Hf-Ta-La-O glass (cation ratio Hf:Ta:La = 79:16:5) by r2SCAN (remark: a learned potential made the glass) -> static k value 19.859
amorphous In82Sn18 oxide by r2SCAN (remark: a learned potential made the glass) -> static k value 15.494
Hf26.3Al9.9Si1.9O43.3N18.6 glass by r2SCAN (remark: a learned potential made the glass) -> static k value 17.531
hafnium tantalum yttrium silicon oxide glass (Hf0.63Ta0.19Y0.12Si0.06O2.035) by r2SCAN (remark: a learned potential made the glass) -> static k value 18.198
Si21Al17.9O45.2N15.9 glass by r2SCAN (remark: a learned potential made the glass) -> static k value 6.677
Si24.9Al15.3O34.1N25.7 glass by r2SCAN (remark: a learned potential made the glass) -> static k value 7.872
tantalum lanthanum oxide glass (Ta0.58La0.42O2.08) by r2SCAN (remark: a learned potential made the glass) -> static k value 20.080
tantalum hafnium zirconium oxide glass (Ta0.62Hf0.28Zr0.1O2.31) by r2SCAN (remark: a learned potential made the glass) -> static k value 17.888
Se-Ge-Sb glass (22 at.% Ge and 22 at.% Sb, balance Se) by r2SCAN (remark: a learned potential made the glass) -> static k value 17.542
Al19.6Hf12Si6O56.1N6.2 glass by r2SCAN (remark: a learned potential made the glass) -> static k value 11.651
amorphous Al59Ti32Hf9 oxide by r2SCAN (remark: a learned potential made the glass) -> static k value 12.963
Se-As glass (35 at.% As, balance Se) by r2SCAN (remark: a learned potential made the glass) -> static k value 10.781